Compound; Symmetry; Case; Method; Remark; Result
Y11Al2Ge8; I4/mmm; -; DFT (r2SCAN); -; calculated band gap 0.00 eV
ordered Hf0.5Zr0.5O2(110) slab; Cmmm; -; DFT (r2SCAN); -; specific surface energy 1.41 J m⁻²
Sr21Sm2O24; P2/m; -; hybrid DFT (HSE06); 4f levels left out; calculated band gap 4.60 eV
ZnBeS2(100) slab; Pna2_1; -; DFT (r2SCAN); -; specific surface energy 0.55 J m⁻²
Na5TaWS8; P-4; -; DFT (r2SCAN); -; magnetic moment per atom 0.00 μB per atom
Hf2ZrN4; Cmcm; (023) surface; DFT (r2SCAN); -; specific surface energy 1.73 J m⁻²
monoclinic ZrO2; -; He interstitial; DFT (r2SCAN); in a cell of 24 atoms; "interstitial helium binding energy -1.22 eV; relaxation volume Ω_rel of an interstitial helium atom 2.5 Å3"
Pd5Pt3As16; R-3; -; DFT (r2SCAN); -; "volumetric mass density 8.81 g/cm3; energy relative to competing phases 0 meV/atom; E_coh 3.90 eV per atom; Fermi-level density of states 0.05 per eV per atom"
Ba9H2F16; I4/mmm; -; r2SCAN+rVV10; -; magnetic moment per atom 0.00 μB per atom
ThTi6S14(0001) slab; R-3; -; r2SCAN+rVV10; -; ionization energy 6.46 eV
Be3Si3B2As8; P-4; -; hybrid DFT (HSE06); -; "calculated minimum direct energy gap 1.48 eV; calculated SOC-corrected band gap 1.38 eV"
Sr24AgSi7O8; Pm; -; r2SCAN+rVV10; -; B0 51 GPa
CeThO4; I41/amd; -; hybrid DFT (HSE06); -; magnetic moment per atom 0.00 μB per atom
C15 HfZn2(110) slab; Fd-3m; slab: large; BEEF-vdW, on RPBE's structures; -; "BEEF-vdW chlorine adsorption energy E_ads -2.81 eV; E_ads of OH (BEEF-vdW) -2.48 eV; ΔE_Cl* − ΔE_OH* (BEEF-vdW) -0.33 eV"
HfTi12Ge11O48; Cmmm; -; DFT (r2SCAN); -; "volumetric mass density 5.31 g/cm3; energy relative to competing phases 25 meV/atom"
D019 Mg0.25Cd0.75(10-11) slab; P6_3/mmc; -; r2SCAN+rVV10; -; specific surface energy 0.85 J m⁻²